formula	case	theory	remark	result
gas-phase protolysis MoH2(EtCp)2 + HCl → MoH(EtCp)2Cl + H2	-	PBE0-D3(BJ)//ωB97X-D3(BJ)	the same calculation in ωB97M-V missed its lab check on activation energies	activation enthalpy at 298 K (from separated reactants, singlet path) 102.7 kJ/mol
homogeneous gas-phase protolytic reaction between TaI5 and H2O2 producing Ta(OOH)I4 and HI	-	PW6B95-D3(BJ)//ωB97X-D3(BJ)	the same calculation in ωB97M-V missed its lab check on activation energies	activation enthalpy at 298 K (from separated reactants, singlet path) 18.8 kJ/mol
gas-phase protolysis Rh(EtCp)(cod) + CH3OH → Rh(CH3O)(cod) + EtCpH	EtCpH: 1-ethylcyclopentadiene, cod: 1,5-cyclooctadiene	r2SCAN-D4//ωB97X-D3(BJ)	the same calculation in ωB97M-V missed its lab check on activation energies; the saddle lies below the separated products	activation enthalpy at 298 K (from separated reactants, singlet path) 77.9 kJ/mol
gas-phase H/Cl exchange between tungstenocene dihydride and SiCl4, forming Cp2WHCl and SiHCl3	-	ωB97M-V//ωB97X-D3(BJ)	not checked against measurements	activation enthalpy at 298 K (from separated reactants, singlet path) 147.3 kJ/mol
gas-phase protolysis Pt(CH3)2(NH2)Cp + NH3 → Pt(CH3)(NH2)2Cp + CH4	-	PBE0-D3(BJ)//ωB97X-D3(BJ)	the same calculation in ωB97M-V missed its lab check on activation energies	activation enthalpy at 298 K (from separated reactants, singlet path) 155.0 kJ/mol
homogeneous gas-phase protolytic reaction between MoI4 and HCl producing MoClI3 and HI	-	CCSD(T)//ωB97X-D3(BJ)	the same calculation in ωB97M-V missed its lab check on activation energies; part of the path wasn't followed, so the barrier may be higher; its basis overbinds saddles with such heavy atoms, so the barrier is probably too low	activation enthalpy at 298 K (from separated reactants, triplet path) 46.2 kJ/mol
the gas-phase protolysis ZrCl2F2 + HF → ZrClF3 + HCl	-	r2SCAN-D4//ωB97X-D3(BJ)	the same calculation in ωB97M-V missed its lab check on activation energies	activation enthalpy at 298 K (from separated reactants, singlet path) -23.1 kJ/mol
the gas-phase protolysis Nb(CH3O)F4 + CH3OH → Nb(CH3O)2F3 + HF	-	PBE0-D3(BJ)//ωB97X-D3(BJ)	the same calculation in ωB97M-V missed its lab check on activation energies; the saddle lies below the separated products	activation enthalpy at 298 K (from separated reactants, singlet path) -4.7 kJ/mol